Relaxed structures from a DFT study of the aqueous equilibrium [VO(H2O)5]²⁺ + C3H2O4²⁻ ⇌ [VO(C3H2O4)(H2O)3] + 2 H2O; ligand, in any protonation state: malonate

They can include metastable forms and fragments. Learned potentials proposed many of the starting structures.

A dissolved species (3 C, 8 H, 8 O and 1 V atoms, doublet), relaxed in B3LYP-D4 in a continuum of water:
20
pbc="F F F"
V 0.786 -0.133 0.425
O 0.23 1.01 -1.049
C -0.396 0.688 -2.142
O -0.748 1.534 -2.967
C -0.651 -0.791 -2.396
C -1.188 -1.581 -1.21
O -0.612 -1.405 -0.058
O -2.115 -2.379 -1.362
H 0.329 -1.237 -2.65
H -1.315 -0.913 -3.257
O 1.655 1.585 1.247
O 2.114 -0.839 -0.086
O 0.863 -1.028 2.34
O -1.016 0.78 1.586
H 1.546 1.738 2.201
H 1.45 2.428 0.808
H 1.735 -1.075 2.765
H 0.262 -0.619 2.985
H -1.871 0.488 1.231
H -1.057 1.75 1.589

A dissolved species (3 C, 6 H, 7 O and 1 V atoms, doublet), relaxed in B3LYP-D4 in a continuum of water:
17
pbc="F F F"
V -0.539 -0.775 -0.316
O -0.528 0.314 1.283
C 0.459 0.96 1.842
O 0.297 1.641 2.852
C 1.836 0.811 1.215
C 1.877 0.902 -0.302
O 0.964 0.247 -0.967
O 2.756 1.545 -0.872
H 2.19 -0.204 1.475
H 2.529 1.536 1.653
O -0.026 -2.22 0.07
O -1.05 -0.803 -2.305
O -2.565 -0.769 -0.009
H -0.329 -0.816 -2.958
H -2.918 -0.21 0.704
H -1.744 -1.402 -2.628
H -3.208 -0.758 -0.738

A dissolved species (3 C, 8 H, 8 O and 1 V atoms, doublet), relaxed in B3LYP-D4 in a continuum of water:
20
pbc="F F F"
V 0.225 -0.275 -2.05
O 0.633 -0.46 3.72
C -0.621 -0.097 3.508
O -1.395 0.054 4.44
C -1.068 0.133 2.074
C -0.075 -0.118 0.957
O -0.528 0.058 -0.226
O 1.102 -0.464 1.212
H -1.963 -0.484 1.893
H -1.413 1.178 1.995
O -1.666 0.345 -2.634
O 0.8 0.797 -3.462
O 0.189 -1.827 -2.408
O 2.063 -0.049 -1.183
H -2.267 0.654 -1.936
H -1.711 0.992 -3.358
H 2.835 -0.479 -1.585
H 2.002 -0.314 -0.225
H 1.76 0.892 -3.561
H 1.095 -0.536 2.83

A dissolved species with 12 outer waters (3 C, 32 H, 20 O and 1 V atoms, doublet), relaxed in B3LYP-D4 in a continuum of water:
56
pbc="F F F"
V 1.075 -0.329 -0.693
O 0.288 0.846 -2.052
C -0.4 0.566 -3.105
O -0.919 1.451 -3.802
C -0.55 -0.897 -3.496
C -0.899 -1.801 -2.325
O -0.13 -1.782 -1.298
O -1.907 -2.531 -2.369
H 0.433 -1.224 -3.878
H -1.29 -0.997 -4.296
O 1.717 1.355 0.195
O 2.441 -0.823 -1.361
O 1.352 -1.329 1.123
O -0.913 0.156 0.466
H 2.039 1.351 1.142
H 1.357 2.271 -0.02
H 2.312 -1.387 1.394
H 0.92 -0.848 1.875
H -1.556 -0.588 0.405
H -1.413 0.961 0.183
O 0.799 3.783 -0.196
H 0.234 3.803 0.61
H 0.162 3.797 -0.946
O -1.181 -2.056 4.165
H -0.979 -2.611 3.369
H -0.686 -2.463 4.892
O -0.642 -3.344 1.8
H 0.129 -2.827 1.497
H -1.389 -2.974 1.277
O 2.551 1.229 2.729
H 3.114 0.432 2.622
H 1.691 0.877 3.047
O -3.663 -2.551 -4.509
H -3.033 -2.546 -3.751
H -4.302 -3.246 -4.291
O -2.618 -2.062 0.319
H -2.55 -2.364 -0.613
H -3.562 -2.057 0.537
O -1.138 3.66 -2.21
H -1.022 2.94 -2.882
H -1.523 4.416 -2.679
O 5.058 -0.607 -0.425
H 5.358 0.312 -0.504
H 4.188 -0.629 -0.88
O -2.34 2.397 -0.117
H -3.297 2.298 -0.221
H -2.02 2.897 -0.91
O 3.873 -1.145 1.951
H 4.319 -1.85 2.444
H 4.427 -0.967 1.146
O 0.016 0.149 3.041
H -0.52 0.297 2.229
H -0.436 -0.575 3.539
O -0.905 3.439 2.003
H -1.537 3.047 1.358
H -0.533 2.678 2.476
